GGA-PBEsol run on BiRu2AsO6 (R3), Pb-on-As substitution (PbAs), 1 in 4 finished: lattice constant a = 5.640 Å, lattice constant c = 12.70 Å, mean distance from the doped site to its 3 nearest neighbours = 2.409 Å, change in volume per atom = 1.000 %
GGA-PBE run on 3C-Ag, (001) facet, 4.1 Å film finished: work function = 4.34 eV [experiment: work function = 4.64 eV (fcc, single crystal, (001) face)]
HSE06@PBE run on rhombohedral perovskite BiAlO3 finished: calculated widest gap near the Fermi level = 3.914 eV, calculated gap between filled and empty levels = 3.914 eV
GGA-PBEsol run on PdSeS (P21/c), (010) facet, 5.8 Å film finished: surface energy = 0.42 J/m²
mBJ run on ThSe2S (Pm) (remark: doubtful) finished: mean electron mass = 0.49 electron masses
GGA-PBE run on ZrVSi (P4/nmm), neutral Si monovacancy (v(Si)), 24-atom cell, from the pure elements finished: defect formation energy = 4.16 eV
GFN1-xTB (tight binding) run on Ge3C (P-4m2), Ga-on-Ge substitution (GaGe) (site 2 of 4), 16.7% Ga finished: density of states within about 0.4 eV of the Fermi level = 0.167 states/eV per atom
SevenNet-0 (machine-learned potential) run on LaAlSe3 (R3c) finished: highest zone-centre vibration of the computed cell = 419.1 cm⁻¹
GGA-PBEsol run on CuAgIn2S4 (Ama2) finished: density = 4.918 g/cm³, mean distance to the nearest neighbour = 2.340 Å, lattice constant a = 7.937 Å, lattice constant b = 7.913 Å, lattice constant c = 11.38 Å, mean distance from Ag to its 4 nearest neighbours = 2.465 Å
PET-OMat-S (machine-learned potential) run on PdNiGe2 (Pmn21) finished: shear modulus (Hill average) = 43.14 GPa, Young's modulus (Hill average) = 115.8 GPa
GGA-PBEsol run on Nb3VN4 (P-6m2) finished: lattice constant a = 2.917 Å, lattice constant c = 10.79 Å, density = 8.056 g/cm³, mean distance to the nearest neighbour = 2.146 Å, shortest distance between two atoms = 2.096 Å
MACE-MPA-0 (machine-learned potential) run on Zn6TeSO4 (Cm) finished: transverse speed of sound in a polycrystal = 2.355 km/s, elastic Debye temperature = 316.2 K